Computed values

Within HISS, RuSc5 [P-1] is found to have a density of states within about 0.4 eV of the Fermi level of 0.742 states/eV per atom.

Within r²SCAN, Co substituting for Mn in L12 MnPt3 [Pm-3m] (25% Co) is found to have a density of states within about 0.4 eV of the Fermi level of 0.752 states/eV per atom, a spin polarisation near the Fermi level of 0.40 %, a net spin moment of the cell of 16.71 μB and a largest spin moment on one atom of 4.036 μB.

Within r²SCAN, Nb substituting for Ta in HfTiTa2Ge2 [I4mm] (1 in 10) is found to have a density of states within about 0.4 eV of the Fermi level of 0.494 states/eV per atom.

The neutral Pd vacancy (V_Pd) (next to 1 Au and 11 Pd) in AuPd4 [Immm] (35-atom supercell) was studied in HISS, where its density of states within about 0.4 eV of the Fermi level equals 0.882 states/eV per atom.

Within r²SCAN, Cu4NiCo7 [P3m1] is found to have a density of states within about 0.4 eV of the Fermi level of 0.695 states/eV per atom and a largest spin moment on one atom of 1.851 μB.

Pb on the Sn site (Pb_Sn) (site 2 of 3) in Sn3VS6Se2 [P2/m] (1-in-6 replacement) was studied in LDA, where its density of states within about 0.4 eV of the Fermi level equals 0.382 states/eV per atom, its spin polarisation near the Fermi level equals 32.62 %, its net spin moment of the cell equals 1.17 μB and its largest spin moment on one atom equals 0.690 μB.

The neutral Ta vacancy (V_Ta) (site 2 of 5) in Nb3Ta5C4 [Cm] (36-atom supercell) was studied in r2SCAN+D3(BJ)-ATM, where its density of states within about 0.4 eV of the Fermi level equals 0.397 states/eV per atom.

A neutral Pt-on-P antisite (Pt_P) in PtBaP2 [P2/m] (32-atom supercell) was studied in r²SCAN, where its density of states within about 0.4 eV of the Fermi level equals 0.187 states/eV per atom.

Sn3Ge2Se10 [P-1] was studied in rVV10, where its density of states within about 0.4 eV of the Fermi level equals 0.374 states/eV per atom.

Within HLE17, a neutral Au-on-Nb antisite in NbAuAl [P-6m2] (36-atom cell) is found to have a density of states within about 0.4 eV of the Fermi level of 0.670 states/eV per atom.

Within r²SCAN, a neutral Al vacancy in TiCoAl [Cmcm] (36-atom cell) is found to have a density of states within about 0.4 eV of the Fermi level of 0.775 states/eV per atom.

The neutral Au vacancy (V_Au) in AgAu2Pd5 [Pbam] (32-atom supercell) was studied in optB88-vdW, where its density of states within about 0.4 eV of the Fermi level equals 1.107 states/eV per atom.

Se on the S site (Se_S) (site 2 of 8) in ZrHf4S8Te2 [P3m1] (1-in-24 replacement) was studied in optB88-vdW, where its density of states within about 0.4 eV of the Fermi level equals 0.237 states/eV per atom.

Within r2SCAN+D3(BJ), V2Pt2SSe7 [Pm] (remark: doubtful: the average over energy may be far from the value at the Fermi level itself, and can even change the other way) is found to have a density of states within about 0.4 eV of the Fermi level of 0.262 states/eV per atom.

Within r²SCAN, Zr5Ti3Pd2Au2 [Imm2] is found to have a density of states within about 0.4 eV of the Fermi level of 0.681 states/eV per atom, a shear modulus (Hill average) of 38.45 GPa, a Young's modulus (Hill average) of 105.1 GPa, an energy of mixing from Zr4PdAu and Ti4PdAu in the P4/mmm structure of 36.43 meV/atom, a Poisson's ratio (Hill average) of 0.367 and a longitudinal speed of sound in a polycrystal of 4.583 km/s.

Within HSE, a neutral native Al interstitial (Al_i) in Al3NiIr2Y3 [P31m] (27-atom supercell) is found to have a density of states within about 0.4 eV of the Fermi level of 0.409 states/eV per atom.